First-principles data

| Compound | Functional | Remark | Energy of the transition state relative to the gas-phase reactant [eV] |
|---|---|---|---|
| AlFI2* dissociation to AlFI* + I* on the RhAl(110) surface exposing both Al and Rh | optB88-vdW//rev-vdW-DF2 | the same calculation in rev-vdW-DF2 missed its lab check | -2.84 |